Calculated properties

With DD-PBE0 on HSE06 geometries, we obtain for a Zn atom occupying a Si lattice site in β-Si$_3$N$_4$ (charge -1, spin 1/2, about Cs symmetry, nucleus: N with 3 Si at 1.73 to 1.77 Å, 2.85 Å from the atom with the most spin, mean of 2 alike) an isotropic ¹⁴N hyperfine coupling a of 4.93 MHz, an axial ¹⁴N hyperfine coupling b (A∥ = a + 2b) of 4.10 MHz, a quadrupole coupling eQVzz/h of ¹⁴N of -1.66 MHz and a net spin on the atom (in its Voronoi cell) of 0.070 electrons.